Computed values

When TiO₂ in Pnma, no. 62 is calculated with GGA-PBEsol, the longest center-to-vertex distance in the O coordination polyhedron is 1.976 angstrom.

We ran WC on TaN in P6̄2m, no. 189 (+3% biaxial strain in the (0001) plane) and found that its calculated band gap is 0.00 eV. As measured, unstrained TaN (ε, hexagonal, P-62m) has a band gap of 0 eV (a metal, no gap).